[MACE-MPA-0 (machine-learned potential)] ZrTa7C8 (space group I4/mmm, #139), neutral V_Ta (site 2 of 3), 32-atom cell, μi = μi(pure element): formation energy = 4.23 eV
[PBEsol] W2C (space group P-31m, #162), neutral V_W, supercell size: 27 atoms, chemical potential limit: W-rich: formation energy = 1.97 eV